Calculated properties

With r2SCAN+rVV10, we obtain for a shorted capacitor of tetragonal (P4mm) PbTiO3 (001) between Pt(001) electrodes (17 cation planes thick, ending in TiO2, fcc Pt strained to fit the film, abrupt single-domain model, with Hf in place of all the outermost cations at its top interface, polarized toward the top interface, at the interface that the polarization points away from) (remark: not checked against measurements) a density of atomic contacts across the interface between film-side O and electrode-side Pt of 13.3 per nm², a shortest distance from a film oxygen atom to an electrode platinum atom of 2.05 Å, an average contact length d_avg from oxygen in the film to platinum in the electrode of 2.05 Å, a density of atomic contacts across the interface between film-side Ti and electrode-side Pt of 26.6 per nm², a shortest distance from a film titanium atom to an electrode platinum atom of 3.07 Å and an average contact length d_avg from titanium in the film to platinum in the electrode of 3.07 Å.